Simulation summary

CuNb<sub>3</sub>C (space group Cmcm) by r2SCAN meta-GGA => imaginary part of the interband dielectric function at 3 eV 13, imaginary part of the interband dielectric function at 5 eV 11
NpY<sub>3</sub>Cs<sub>4</sub>Se<sub>8</sub> (space group R-3m) by r2SCAN+rVV10 => magnetization 0.090 T
AuAgSr (space group Pnma) by r2SCAN meta-GGA => imaginary part of the interband dielectric function at 0.5 eV 46, imaginary part of the interband dielectric function at 0.75 eV 37, imaginary part of the interband dielectric function at 1 eV 20, imaginary part of the interband dielectric function at 1.25 eV 14, imaginary part of the interband dielectric function at 1.5 eV 14, imaginary part of the interband dielectric function at 2 eV 19
γ-AlBaF<sub>5</sub> by r2SCAN meta-GGA => per-atom electron population of the occupied Ba(5p) states 5.9, band center ε_5p − E<sub>VBM</sub> of occupied Ba states -8.47 eV, per-atom electron population of the occupied Al(3p) states 0.5, band center ε_3p − E<sub>VBM</sub> of occupied Al states -3.15 eV, per-atom electron population of the occupied F(2p) states 5.7, band center ε_2p − E<sub>VBM</sub> of occupied F states -1.59 eV